First-principles data

HISS run on AgCo2Sn4(10-11) surface (R-3m), 3.6 Å slab (remark: doubtful: it includes the strain energy of another functional's geometry) finished: specific surface energy = 0.96 J/m^2
mBEEF run on Ag2AuPt (Pmm2) finished: density of states within about 0.2 eV of the Fermi energy = 0.342 states/eV per atom, Fermi velocity averaged over the Fermi surface = 8.186 10⁵ m/s